First-principles data

1. CsBiUO6 (#74), temperature: 900, bands: hse06, carriers: electrons, doping: 19: phonons at Γ and the response to a field (r2SCAN) polar phonon's effective energy 26 meV
2. Cs2NaP3O9 (#198): r2SCAN formation energy -2.4 eV per atom
3. Ti6NbCN6 (R3m): r2SCAN shear modulus 199 GPa, Young's modulus 487 GPa
4. YRhN2 (#166): r2SCAN magnetic moment 0.0 μB per atom
5. Ba2CdAsP (Cmc21): r2SCAN+rVV10 bulk modulus 42 GPa
6. (0001)-oriented Tl2SnSe2 surface (#166): r2SCAN+rVV10 ionization energy 3.5 eV
7. FeS2O6 (#2): r2SCAN+U calculated least direct gap 3.14 eV
8. Rh4Zn3Al (Im-3m): PBEsol resistivity at 300 K of a square wire 8 nm wide 17.0 μΩ cm
9. CsAuSiTe3 (#198), temperature: 300: r2SCAN+rVV10 lattice thermal conductivity in its best direction at 300 K by the Boltzmann equation in r2SCAN 0.21 W/(m K), mean lattice thermal conductivity with one isotope of each element at 300 K by the Boltzmann equation in r2SCAN 0.21 W/(m K), share of the heat-carrying phonons' scattering that is by four-phonon collisions at 300 K by the Boltzmann equation in r2SCAN 8.3 %, free path beyond which half of the heat is carried at 300 K by the Boltzmann equation in r2SCAN 20.0 nm, lattice thermal conductivity along a at 300 K by the Boltzmann equation in r2SCAN 0.21 W/(m K), lattice thermal conductivity along b at 300 K by the Boltzmann equation in r2SCAN 0.21 W/(m K)
10. SrThAsP (#109): r2SCAN+rVV10 magnetic moment 0.0 μB per atom
11. RbK4Li2Te2 (#62), compare: mixture: PBEsol band gap in PBEsol 0.00 eV
12. Co2BeB2 (#65): r2SCAN volume 8 Å³ per atom
13. LiAlW7Si13N28 (#146): r2SCAN magnetic moment 0.0 μB per atom
14. hexagonal WSi2 (P6222): Boltzmann transport at a constant relaxation time (r2SCAN's bands fitted to HSE06's, with spin-orbit coupling) Seebeck coefficient with 10²⁰ electrons per cm³ at 600 K from the bands alone -254 μV/K, conductivity mass with 10²⁰ holes per cm³ at 600 K 0.52 mₑ, Seebeck coefficient with 10²⁰ holes per cm³ at 600 K from the bands alone 206 μV/K, ratio of the best axis's peak power factor with electrons at 600 K to the worst axis's at that doping 1.3, ratio of the best axis's peak power factor with holes at 600 K to the worst axis's at that doping 4.3, complexity factor with 10²⁰ electrons per cm³ at 600 K 5.7
15. NaPbMgInSe4 (#74): r2SCANh formation energy -1.0 eV per atom
16. ordered Mg0.75Hg0.25Te (#121): HSE06 calculated band gap 2.3 eV
17. InPb2 (#164): r2SCAN formation energy 0.0 eV per atom
18. LiCaSn (#194): PBEsol magnetic moment 0.0 μB per atom
19. Cs2Cd5SnSe8 (#15): r2SCAN bulk modulus 28 GPa
20. Cu2Ge (Pnma): r2SCAN with the coupling to phonons Sommerfeld coefficient γ in r2SCAN 3.28 mJ/(mol K²)
21. Li2CaSiTe4 (#121): HSE06 calculated least direct gap 1.12 eV
22. EuTa2O6 (#62), temperature: 300: HSE06 share of the heat-carrying phonons' scattering that is by four-phonon collisions at 300 K by the Boltzmann equation in HSE06 5.5 %, free path beyond which half of the heat is carried at 300 K by the Boltzmann equation in HSE06 13.9 nm
23. Nb2RuB2 (#128): r2SCAN with the coupling to phonons Sommerfeld coefficient γ in r2SCAN 9.38 mJ/(mol K²)
24. Na4SnP6O18 (#1), gap: G0W0: G₀W₀@r2SCAN calculated least direct gap by G0W0, before the exciton 7.40 eV
25. ordered Mg0.5Zn0.5GeAs2 (#17): HSE06, with r2SCAN's spin-orbit correction calculated band gap in the photodiode 1.18 eV
26. ZnMnS2 (#115), temperature: 300: Boltzmann equation in the hybrid HSE06 (remark: without scattering by spins) mean lattice thermal conductivity in HSE06 at 300 K 24.3 W/(m K), lattice thermal conductivity in its worst direction at 300 K by the Boltzmann equation in HSE06 23.85 W/(m K), ratio of the best direction's lattice thermal conductivity to the worst's at 300 K by the Boltzmann equation in HSE06 1.03
27. PdO2 (#62): HSE06 calculated band gap 1.9 eV
28. BeSiS3 (#122): r2SCAN formation energy -0.9 eV per atom
29. CrHfSbO6 (#163): r2SCAN+U, under hydrostatic pressure bulk modulus under hydrostatic pressure 217 GPa
30. Na2InHf2O2N3 (#166): HSE06 magnetic moment 0.0 μB per atom
31. La2Th3O9 (I-4m2): HSE06 calculated least direct gap 4.43 eV, calculated band gap with spin-orbit coupling 4.33 eV, density 8.33 g/cm³, energy above competing phases 45 meV/atom
32. Zn2SnAs2Se (I-4m2): r2SCAN shear modulus 34 GPa, Young's modulus 86 GPa